DFT results

Calculations on an O atom (bonded to 2 In, 1 Ga and 1 Zn at 1.89 to 2.30 Å) in InGaZnO4 in the amorphous phase (defect-free, quenched sample 1) with HSE06 on r²SCAN geometries (remark: such values missed their lab check; a learned potential made the glass) yield a ¹⁷O quadrupole coupling C_Q (eQV_zz/h) of -2.86 MHz.